Within r²SCAN, an ordered alloy with Sn on 1 of 8 In sites in InP (F-43m) (neutral In7SnP8 cell of symmetry F-43m, in shear on (111) along [11-2], other stresses relaxed) is found to have an In-P bond length (most elongated bond of this type) under a shear strain of 38.5% of 2.633 Å, an In-P bond length (most elongated bond of this type) under a shear strain of 42% of 2.655 Å, an In-P bond length (most elongated bond of this type) under a shear strain of 45.5% of 2.672 Å, an In-P bond length (most elongated bond of this type) under a shear strain of 47.2% of 2.675 Å and an In-P bond length (most elongated bond of this type) under a shear strain of 49% of 2.673 Å.